First-principles data

At the r²SCAN+rVV10 level, tetragonal CaSnS2F (P4/nmm) shows a states at the Fermi level per eV per atom of its element (Ca 3d) of 0.006, a states at the Fermi level per eV per atom of its element (Sn 5s) of 0.18, a states at the Fermi level per eV per atom of its element (Sn 5p) of 0.13, a states at the Fermi level per eV per atom of its element (S 3p) of 0.13 and a states at the Fermi level per eV per atom of its element (F 2p) of 0.003.

At the r2SCAN level, hexagonal MgCuBi (P63mc) shows a states at the Fermi level per eV per atom of its element (Cu 3d) of 0.056, a states at the Fermi level per eV per atom of its element (Bi 6s) of 0.020 and a states at the Fermi level per eV per atom of its element (Bi 6p) of 0.19.

At the r2SCAN level, monoclinic VNi2Ir2 (C2/m) shows a states at the Fermi level per eV per atom of its element (V 3d) of 1.50, a states at the Fermi level per eV per atom of its element (Ni 3d) of 1.15 and a states at the Fermi level per eV per atom of its element (Ir 5d) of 1.00.

At the r2SCAN level, orthorhombic TaV2Ge6 (C222) shows a states at the Fermi level per eV per atom of its element (Ta 5d) of 0.60, a states at the Fermi level per eV per atom of its element (V 3d) of 1.06, a states at the Fermi level per eV per atom of its element (Ge 4s) of 0.014 and a states at the Fermi level per eV per atom of its element (Ge 4p) of 0.083.